Calculated properties

Compound & Symmetry & System & Functional & Remark & Result \\
\hline
TaNbCrRu & P4mm & - & PBEsol+SOC & - & DOS near E_F (about ±0.2 eV) 0.442 states/eV per atom \\
CaPdAgSi2 & - & (100)-oriented slab, ca. 10 Å thick, outermost silver exchanged for gold & PBEsol & - & DOS near E_F (about ±0.2 eV) 0.507 states/eV per atom \\
W2MoVO8 & Cmmm & (010) surface, 6.8 Å film & r²SCAN & doubtful & DOS near E_F (about ±0.2 eV) 0.262 states/eV per atom; spin polarization near the Fermi level -32.93 %; largest on-site spin moment 1.718 Bohr magnetons \\
BaAg2 & P6/mmm & (11-20) surface, 9.6 Å film & r²SCAN & doubtful & DOS near E_F (about ±0.2 eV) 0.446 states/eV per atom \\
CaZnGe (11-20) surface & P63/mmc, no. 194 & film thickness 4.2 Å & PBEsol & doubtful & DOS near E_F (about ±0.2 eV) 0.301 states/eV per atom \\
Y4PdCu2Zn & - & (11-20) film, about 7 Å thick ({110} on the underlying cubic axes), with Ag for the outermost Cu & r²SCAN & - & DOS near E_F (about ±0.2 eV) 0.796 states/eV per atom \\
CoPtSi & F-43m & - & HSE06 & - & DOS near E_F (about ±0.2 eV) 0.286 states/eV per atom; ⟨v_F⟩ 10.18 10⁵ m/s \\
ScRuIn & - & (10-10)-oriented slab, film thickness ~11 Å, plane indexed on the ordered lattice, Cd replacing the outermost In atoms & HSE06 & - & DOS near E_F (about ±0.2 eV) 0.516 states/eV per atom \\